Computed values

formula  symmetry  system  method  V/N [A^3/atom]
Ba2IrO4  I4/mmm  -  HSE12+SOC  15.2
AgAuCa6Sn4  I4/mmm  -  HSE06  27.1
SnGeO4  I-4m2  -1.6% biaxial strain in the (001) plane  rigid-ion Morse (force field)  11.5
Cl3Si  R-3  at 6 GPa  HSE06+D3  22.3
KLaPo2  P63/mmc  -  HSE06  41.9
Ba4SbICl4  Cm  -  PET-OMAD-S+D3(BJ) (machine-learned potential)  35.6
CaSe6Sn4Sr  C2/m  -  r²SCAN  28.2
I2K3N4Na  Cm  -  PET-MAD-S 1.6 (machine-learned potential)  27.0